Formula  Space group  System  Theory  Remark  Result
Si3C  R3m  under 7.5 GPa pressure  LDA  -  electronic DOS in a window of about ±0.2 eV centered on the Fermi energy 0.230 states/eV per atom; average Fermi velocity 8.935 10⁵ m/s
Ga2Mo5Hf  P-4m2  -  r2SCAN  -  electronic DOS in a window of about ±0.2 eV centered on the Fermi energy 0.544 states/eV per atom
B2 AlIr  Pm-3m  -0.75% uniaxial deformation along [001]  revTPSS  -  electronic DOS in a window of about ±0.2 eV centered on the Fermi energy 0.263 states/eV per atom; average Fermi velocity 3.662 10⁵ m/s; energy relative to the unstrained structure 0.854 meV/atom; uniaxial stress σ (positive in tension) -2.395 GPa
NiCuO2  C2/m  -  N12  -  electronic DOS in a window of about ±0.2 eV centered on the Fermi energy 0.322 states/eV per atom; average Fermi velocity 2.437 10⁵ m/s; spin polarisation near the Fermi level 89.71 %; highest spin moment of any atom 1.046 μB
InMg3Ni2Rh2  Fmmm  -  r²SCAN+rVV10  -  electronic DOS in a window of about ±0.2 eV centered on the Fermi energy 0.218 states/eV per atom
AlWTi  P63/mmc  -  WC  -  electronic DOS in a window of about ±0.2 eV centered on the Fermi energy 0.552 states/eV per atom
RuPd2NiGe2  P-4m2  +1.5% uniaxial strain along [001], other dimensions held  r²SCAN+rVV10  -  electronic DOS in a window of about ±0.2 eV centered on the Fermi energy 0.744 states/eV per atom; energy relative to the unstrained structure 2.944 meV/atom; uniaxial stress σ (positive in tension) 4.237 GPa
InZn2Rh3  P4/mmm  -  LDA  -  electronic DOS in a window of about ±0.2 eV centered on the Fermi energy 0.418 states/eV per atom
tetragonal IrV  -  -  PBEsol+D3(BJ)-ATM  -  electronic DOS in a window of about ±0.2 eV centered on the Fermi energy 1.050 states/eV per atom; average Fermi velocity 4.638 10⁵ m/s
CdCaSe2  P4/mmm  -  vdW-DF-cx  -  electronic DOS in a window of about ±0.2 eV centered on the Fermi energy 0.161 states/eV per atom; average Fermi velocity 3.139 10⁵ m/s
MgRuGa  Cmcm  -  r²SCAN-L  -  electronic DOS in a window of about ±0.2 eV centered on the Fermi energy 0.444 states/eV per atom
Rh3Nb  Pm-3m  -  MS0  -  electronic DOS in a window of about ±0.2 eV centered on the Fermi energy 0.429 states/eV per atom; average Fermi velocity 5.873 10⁵ m/s
TiCu2Al  Fm-3m  +0.8% biaxial strain in the (001) plane  PBEsol  -  electronic DOS in a window of about ±0.2 eV centered on the Fermi energy 0.425 states/eV per atom; average Fermi velocity 4.941 10⁵ m/s; energy relative to the unstrained structure 0.567 meV/atom; avg. in-plane stress (+ = tension) 1.006 GPa
NiPtCo2  I4/mmm  -1% biaxial strain parallel to (100)  HISS  -  electronic DOS in a window of about ±0.2 eV centered on the Fermi energy 0.416 states/eV per atom; spin polarisation near the Fermi level -54.94 %; highest spin moment of any atom 2.459 μB; energy relative to the unstrained structure 1.179 meV/atom; avg. in-plane stress (+ = tension) -1.315 GPa
AlPt2MgCa  I-4m2  -  optPBE-vdW  -  electronic DOS in a window of about ±0.2 eV centered on the Fermi energy 0.413 states/eV per atom
Ti2N  R-3m  -  OFR2  -  electronic DOS in a window of about ±0.2 eV centered on the Fermi energy 0.816 states/eV per atom; average Fermi velocity 3.018 10⁵ m/s
W4NbZr  F-43m  -  r2SCAN  -  electronic DOS in a window of about ±0.2 eV centered on the Fermi energy 0.447 states/eV per atom; intraband plasma frequency ωp (isotropic average) 4.931 eV; directionally averaged resistivity–mean free path product 13.14 10⁻¹⁶ Ω m²
dizirconium carbide  P-3m1  -  optB88-vdW  -  electronic DOS in a window of about ±0.2 eV centered on the Fermi energy 0.725 states/eV per atom
PtAg3  P63/mmc  -  PBEsol+SOC  -  electronic DOS in a window of about ±0.2 eV centered on the Fermi energy 0.325 states/eV per atom
Mo2O2IBr3  P1  -  r2SCAN  doubtful  electronic DOS in a window of about ±0.2 eV centered on the Fermi energy 0.316 states/eV per atom; highest spin moment of any atom 0.827 μB
RhPt5  Cmmm  -1.5% biaxial strain in the (010) plane  HSE06  -  electronic DOS in a window of about ±0.2 eV centered on the Fermi energy 1.246 states/eV per atom; energy relative to the unstrained structure 6.880 meV/atom; avg. in-plane stress (+ = tension) -5.145 GPa
fluorite-type In2Au  -  -0.5% biaxial strain parallel to (110)  HSE06  -  electronic DOS in a window of about ±0.2 eV centered on the Fermi energy 0.304 states/eV per atom; average Fermi velocity 13.77 10⁵ m/s; energy relative to the unstrained structure 0.318 meV/atom; avg. in-plane stress (+ = tension) -0.546 GPa
Sc4As3Te  Cmmm  -  optB86b-vdW  -  electronic DOS in a window of about ±0.2 eV centered on the Fermi energy 0.295 states/eV per atom
MoPbF6  R-3  -  LDA+SOC  -  electronic DOS in a window of about ±0.2 eV centered on the Fermi energy 0.916 states/eV per atom; highest spin moment of any atom 1.638 μB; largest single-atom μ_orb (magnitude) 0.320 μB
In3BAs3Sb  Pmm2  -  r2SCAN  -  electronic DOS in a window of about ±0.2 eV centered on the Fermi energy 0.050 states/eV per atom
Al5In  Pmmm  cell parameters taken from AgAl5  r2SCAN  -  electronic DOS in a window of about ±0.2 eV centered on the Fermi energy 0.356 states/eV per atom
Pt2TiSe6  P-3m1  under 6 GPa pressure  HSE06+D3(BJ)  -  electronic DOS in a window of about ±0.2 eV centered on the Fermi energy 0.161 states/eV per atom
VRu2Si  Fm-3m  at 2.5 GPa  r2SCAN  not the ground state  electronic DOS in a window of about ±0.2 eV centered on the Fermi energy 0.543 states/eV per atom; average Fermi velocity 2.154 10⁵ m/s; spin polarisation near the Fermi level 99.38 %; highest spin moment of any atom 1.030 μB
Ge4Si3C  Pm  -3.6% biaxial strain in the (100) plane, other dimensions held  SCAN  -  electronic DOS in a window of about ±0.2 eV centered on the Fermi energy 0.130 states/eV per atom
ZnPd2Ba  R-3m  -  r2SCAN  -  electronic DOS in a window of about ±0.2 eV centered on the Fermi energy 0.379 states/eV per atom; average Fermi velocity 6.689 10⁵ m/s; intraband plasma frequency ωp (isotropic average) 4.824 eV; basal-plane Drude plasma energy ħω_p 5.439 eV; directionally averaged resistivity–mean free path product 16.37 10⁻¹⁶ Ω m²; basal-plane ρλ 13.35 10⁻¹⁶ Ω m²
Pb3Ge2Si  Imm2  -  r2SCAN  -  electronic DOS in a window of about ±0.2 eV centered on the Fermi energy 0.118 states/eV per atom
GaV3O6  R3  -  SOGGA  -  electronic DOS in a window of about ±0.2 eV centered on the Fermi energy 0.711 states/eV per atom; spin polarisation near the Fermi level 97.62 %; highest spin moment of any atom 1.872 μB